Simulation summary

Q: What does r2SCAN give for cubic Ti₆IrHg (space group Pm3̄, #200)?
A: The plasma frequency is 2.15 eV, the rms Fermi velocity is 2.00 ×10⁵ m/s and the resistivity times mean free path is 22.9 ×10⁻¹⁶ Ω m².

Q: What does r2SCAN give for orthorhombic Y₄Cu₃Ag (space group Pmmm, #47)?
A: The plasma frequency is 4.98 eV, the rms Fermi velocity is 6.16 ×10⁵ m/s, the resistivity times mean free path is 12.5 ×10⁻¹⁶ Ω m², the lowest plasma frequency is 4.86 eV, the highest plasma frequency is 5.06 eV and the resistivity times mean free path along best axis is 11.8 ×10⁻¹⁶ Ω m².